First-principles data

ZrMoMn (space group Imma, #74) was studied in DFT-r2SCAN, where its E_form equals -0.11 eV per atom.
Sr2Mg12Pt7 (space group P-6) was studied in DFT-r2SCAN, where its calculated energy gap equals 0.00 eV.
Within r²SCAN+rVV10, NaCuBr4 (space group P21/c, #14) is found to have an average electron effective mass of 0.99 m_0.
HgCrCl3 (space group R-3, #148) was studied in r²SCAN+U+rVV10, where its magnetization equals 0.26 T and its spin polarization at the Fermi level equals 75 %.
Ca6PtSb2 (space group P-62m) was studied in r²SCAN+rVV10, where its magnetization equals 0.032 T and its spin polarization at the Fermi level equals -69 %.
NiInTe2 (space group I-42d, #122) was studied in r²SCAN+rVV10, where its centre of gravity of the occupied Te 5s states with respect to the Fermi energy equals -11.91 eV, its per-atom electron population of the occupied Te(5p) states equals 4.3 and its centre of gravity of the occupied Te 5p states with respect to the Fermi energy equals -3.64 eV.
BaAg3 (space group Pmmn) was studied in DFT-r2SCAN, where its cell volume per atom equals 27.1 Å3/atom.
Within DFT-r2SCAN, NiIrCu2 (space group C2/m, #12) is found to have an average Ni Bader charge of 0.11 e, an average Ir Bader charge of -0.48 e and an average Cu Bader charge of 0.19 e.
Sc4SiSe3 (space group P2/c, #13) was studied in DFT-r2SCAN, where its C44 equals 64.8 GPa, its C55 equals 64.7 GPa, its C66 equals 53.7 GPa, its C15 equals -17.1 GPa, its C25 equals 14.7 GPa and its C35 equals 0.0 GPa.
C4H9Br2NO2Pb2 (space group P-1) was studied in r²SCAN+rVV10, where its per-atom electron population of the occupied Pb(6p) states equals 1.1, its VBM-referenced center of mass of the occupied Pb 6p partial DOS equals -2.52 eV, its per-atom electron population of the occupied C(2p) states equals 2.8, its VBM-referenced center of mass of the occupied C 2p partial DOS equals -5.47 eV, its per-atom electron population of the occupied O(2p) states equals 4.7 and its VBM-referenced center of mass of the occupied O 2p partial DOS equals -3.27 eV.
Y4AsTe3 (space group I4/mmm, #139) was studied in r²SCAN+rVV10, where its imaginary dielectric function ε2 (interband only) at 0.5 eV equals 31, its imaginary dielectric function ε2 (interband only) at 0.75 eV equals 29, its imaginary dielectric function ε2 (interband only) at 1 eV equals 7.2, its imaginary dielectric function ε2 (interband only) at 1.25 eV equals 3.1, its imaginary dielectric function ε2 (interband only) at 1.5 eV equals 2.3 and its imaginary dielectric function ε2 (interband only) at 2 eV equals 1.9.
Within DFT-r2SCAN, Mn3Pd2Au6 (space group C2/m) is found to have an average Bader volume of Mn of 10.9 Å3, an average Bader volume of Pd of 15.9 Å3 and an average Bader volume of Au of 20.8 Å3.
Within DFT-r2SCAN, Pt5Se4 (space group P21/c, #14) is found to have an average Pt Bader charge of 0.02 e and an average Se Bader charge of -0.03 e.
Dy6Co2Ga (space group Immm, #71) was studied in DFT-r2SCAN, where its D(EF) equals 0.58 per eV per atom.
Within DFT-r2SCAN, Zr10In3Bi3 (space group P-62m) is found to have a free-carrier plasma energy without interband screening of 2.32 eV, a lowest principal unscreened plasma frequency of 1.93 eV, a lowest plasmon energy ħω_pl of 15.95 eV, a solar-weighted absorptance of an optically thick sample of 47 %, a visible transmittance T_vis at a film thickness of 10 nm of 23 % and a bandwidth of hyperbolic dispersion of 0.00 eV.
RuRhPt6 (space group P4/mmm, #123) was studied in DFT-r2SCAN, where its Drude plasma frequency equals 4.50 eV, its rms Fermi velocity ⟨v_F²⟩^(1/2) equals 3.01 ×10⁵ m/s, its product of resistivity and mean free path equals 8.17 ×10⁻¹⁶ Ω m², its minimum plasma energy ħω_p equals 4.38 eV, its maximum plasma energy ħω_p equals 4.56 eV and its ρλ along the most favorable axis equals 7.92 ×10⁻¹⁶ Ω m².
LaNiPdGa (space group R3m) was studied in DFT-r2SCAN, where its E_form equals -0.66 eV per atom.
Ba3Pd4Bi2 (space group C2/m, #12) was studied in r²SCAN+rVV10, where its dNN(Pd–Pd) equals 2.75 Å, its nearest-neighbour Pd–Bi distance equals 2.79 Å and its nearest-neighbour Ba–Pd distance equals 3.07 Å.
Within DFT-r2SCAN, half-Heusler GdNiBi is found to have a bulk modulus B0 of 85 GPa.
Ti5Mn4Al (space group P4/mmm, #123) was studied in DFT-r2SCAN, where its absorption cross section per unit volume of a small sphere in water from 400 to 700 nm equals 9.5 μm²/μm³ and its absorption cross section per unit volume of a small sphere in water from 700 to 1350 nm equals 4.5 μm²/μm³.
TaFe6P4 (space group P-6m2, #187) was studied in DFT-r2SCAN, where its shear elastic modulus equals 98.7 GPa, its Young's modulus of elasticity equals 245 GPa, its Poisson ratio (ν) equals 0.24, its crystal density equals 8.30 g/cc, its bulk modulus equals 155 GPa and its A^U equals 0.04.
Y3AuZn2 (space group P4/mmm, #123) was studied in DFT-r2SCAN, where its mean imaginary part of the interband dielectric function from 800 to 2500 nm equals 29.
Within DFT-r2SCAN, Nb2Fe3Sn (space group P63/mmc) is found to have an absorption cross section per unit volume of a small sphere in water from 400 to 700 nm of 13 μm²/μm³ and an absorption cross section per unit volume of a small sphere in water from 700 to 1350 nm of 4.6 μm²/μm³.
Li4I2BrCl (space group Pmn21, #31) was studied in r²SCAN+rVV10 shifted to the HSE06 gap, where its static refractive index n(0) equals 1.75, its electronic dielectric constant equals 3.05, its refractive index at 589 nm equals 1.78, its Δn (long-wavelength limit) equals 0.013, its optical anisotropy Δn (589 nm) equals 0.015 and its Abbe no. equals 33.